At the DFT (PBEsol) level, polar orthorhombic (Pca21) Hf0.5Zr0.5O2 with Be on 3.12% of the cation sites and compensating vacancies on 1.56% of the O sites ((111) film at 0% biaxial strain, one quasi-random Zr16Hf15BeO63 cell, lowest unconstrained path found for polarization reversal in 32 formula units) (remark: not checked against measurements) shows a switching barrier of 28.5 meV per formula unit.
At the HSE06 hybrid DFT level, interstitial H near the interface of nitrided SiO2 on Si0.75Ge0.25(110) strained to Si (z = 5.1 Å into a-SiO$_2$ (z = 0 at interface 2), nearest bonded atoms 1 O at q = +1 and 1 Si at q = -1) (remark: one site in one model; its depth differs with its charge; this method missed its lab check) shows an effective correlation energy U (charge 0) of -1.91 eV.
According to ωB97X-D3(BJ), the transition state of the gas-phase protolysis Ti(NH2)2Cl2 + NH3 → Ti(NH2)3Cl + HCl (singlet path) has a Ti-Cl distance (breaking bond) of 3.67 Å, a Ti-Cl Mayer bond order (breaking bond) of 0.08, a H-N distance (breaking bond) of 1.66 Å, a H-N Mayer bond order (breaking bond) of 0.15, a Ti-N distance (forming bond) of 1.94 Å and a Ti-N Mayer bond order (forming bond) of 0.94.
At the HSE06 on r2SCAN geometries (VASP) level, substitutional Si on the N site at the (111) intrinsic stacking fault in cubic AlN (space group F$\bar{4}$3m, no. 216) (-1 charge state, referenced to the corresponding bulk site on the energetically favored side of the polar fault) (remark: not checked against measurements; uncertain by about 0.02 eV from the potential step across the fault) shows a site energy (0.3 Å from the fault's middle towards the anion face, in hexagonal stacking) of 0.543 eV, a site energy (2.2 Å from the fault's middle towards the cation face, in hexagonal stacking) of 0.650 eV and a site energy (2.8 Å from the fault's middle towards the anion face, in cubic stacking) of 0.096 eV.